Formula; Space group; Case; measured; Functional; Result
tetragonal yttrium palladium silicide (Y2Pd5Si2); P4/mmm; -; -; DFT (PBEsol); "C33 224.6 GPa; C44 79.08 GPa; Poisson's ratio νH in the Hill approximation 0.314; longitudinal sound speed in the polycrystalline material 5.203 km s⁻¹; transverse elastic wave velocity in the polycrystal 2.712 km s⁻¹; ΘD (elastic) 353.7 K"
tetragonal intermetallic La2CuAu3Sn4; P-4m2; -; -; MACE-MPA-0 (machine-learned potential); cell volume per atom 24 Å^3/atom
chromium gallium carbide MAX phase; P63/mmc; -; -; r2SCAN meta-GGA; cell volume per atom 11 Å^3/atom
chalcopyrite silver indium diselenide; I-42d; under uniaxial strain of +2.4% in the [001] direction, other dimensions fixed; -; HSE06 hybrid DFT; "nearest-neighbor distance averaged over all atoms 2.640 Å; minimum distance from Se to its nearest neighbors 2.621 Å; longest Se–neighbour distance in the first coordination sphere 2.699 Å"
monoclinic radium nitride (RaN2); C2/c; -; -; DFT (PBEsol); cell volume per atom 19 Å^3/atom
AlB2-type HfB2; P6/mmm; -; band gap 0 eV (a metal, no gap); MGGAC; calculated E_gap 0.0 eV
orthorhombic intermetallic V2Pd; Cmcm; -; -; DFT (PBEsol); "electronic DOS in a window of about ±0.4 eV centered on the Fermi energy 1.075 states/eV per atom; total energy with respect to the Fmmm-ordered phase 30.07 meV atom⁻¹"
hexagonal intermetallic IrNi5; P-62m; -; -; v2-sregTM; calculated E_gap 0.0 eV